Simulation summary

Cs₂PdF₅ [P4/mmm] | DFT (r2SCAN) | calculated smallest direct band-gap energy Eg,dir: 1.20 eV